gas-phase dissociative ionization e⁻ + AlMe2Et → AlMeEt + CH3⁺ + 2 e⁻
functional: B2GP-PLYP-D3(BJ)//ωB97X-D3(BJ)
remark: not checked against measurements
reaction threshold energy from thermochemistry at 0 K: 13.20 eV

gas-phase ion-pair formation e⁻ + HfCl3(OEt) → HfCl3⁻ + OEt⁺ (rearranged) + e⁻
functional: r2SCAN-D4//ωB97X-D3(BJ)
remark: not checked against measurements
reaction threshold energy from thermochemistry at 0 K: 10.52 eV

gas-phase dissociative electron attachment e⁻ + GeMe2I → GeMe2⁻ + I
functional: PBE0-D3(BJ)//ωB97X-D3(BJ)
remark: not checked against measurements
reaction threshold energy from thermochemistry at 0 K: 1.51 eV

the gas-phase dissociative ionization e⁻ + CH2OMe → CH3OCH⁺ + H + 2 e⁻, parent molecule: methoxymethyl radical
functional: ωB97M-V//ωB97X-D3(BJ)
remark: not checked against measurements
reaction threshold energy from thermochemistry at 0 K: 11.63 eV

dissociative ionization of gas-phase WHCl₃ by electron impact to give WHCl₂⁺ + Cl + 2e⁻
functional: CCSD(T)//ωB97X-D3(BJ)
remark: not checked against measurements
reaction threshold energy from thermochemistry at 0 K: 12.33 eV

gas-phase dissociative electron attachment e⁻ + GeMe(OH)3 → GeMe(OH)2⁻ + OH
functional: CCSD(T)//ωB97X-D3(BJ)
remark: not checked against measurements
reaction threshold energy from thermochemistry at 0 K: 2.78 eV

gas-phase dissociative electron attachment e⁻ + nBuNH2 → NH2CH2CH2 + C2H5⁻, parent molecule: butylamine
functional: CCSD(T)//ωB97X-D3(BJ)
remark: not checked against measurements
reaction threshold energy from thermochemistry at 0 K: 3.97 eV

dissociative ionization of gas-phase IrF(CO) by electron impact to give Ir(CO)⁺ + F + 2e⁻
functional: r2SCAN-D4//ωB97X-D3(BJ)
remark: not checked against measurements
reaction threshold energy from thermochemistry at 0 K: 13.07 eV

gas-phase dissociative ionization e⁻ + AlF3(NCMe) → AlF3⁺ + MeCN + 2 e⁻, NCMe: acetonitrile
functional: CCSD(T)//ωB97X-D3(BJ)
remark: not checked against measurements
reaction threshold energy from thermochemistry at 0 K: 15.90 eV

the gas-phase dissociative electron attachment e⁻ + CBr → C⁻ + Br
functional: CCSD(T)//ωB97X-D3(BJ)
remark: not checked against measurements
reaction threshold energy from thermochemistry at 0 K: 2.08 eV

dissociative ionization of gas-phase TaO₂Br by electron impact to give TaO₂⁺ + Br + 2e⁻
functional: ωB97M-V//ωB97X-D3(BJ)
remark: not checked against measurements
reaction threshold energy from thermochemistry at 0 K: 12.53 eV

dissociative electron attachment to gas-phase InH₃(OH₂) yielding H⁻ and InH₂(OH₂)
functional: ωB97M-V//ωB97X-D3(BJ)
remark: not checked against measurements
reaction threshold energy from thermochemistry at 0 K: 2.38 eV

gas-phase dissociative electron attachment e⁻ + AlMe3(OH2) → AlMe2(OH2) + CH3⁻
functional: B2GP-PLYP-D3(BJ)//ωB97X-D3(BJ)
remark: not checked against measurements
reaction threshold energy from thermochemistry at 0 K: 3.65 eV

electron-induced dipolar dissociation of gaseous AsH₂I into H⁻ and AsHI⁺
functional: B2GP-PLYP-D3(BJ)//ωB97X-D3(BJ)
remark: not checked against measurements
reaction threshold energy from thermochemistry at 0 K: 10.75 eV

gas-phase EI fragmentation pathway ReO₃H + e⁻ → ReO₂H + O⁺ + 2e⁻
functional: B2GP-PLYP-D3(BJ)//ωB97X-D3(BJ)
remark: not checked against measurements; a ground state's spin is unsure
reaction threshold energy from thermochemistry at 0 K: 20.60 eV

dissociative ionization of gas-phase OCH₃ by electron impact to give CH₃⁺ + O + 2e⁻, parent molecule: methoxy radical
functional: PBE0-D3(BJ)//ωB97X-D3(BJ)
remark: not checked against measurements
reaction threshold energy from thermochemistry at 0 K: 13.92 eV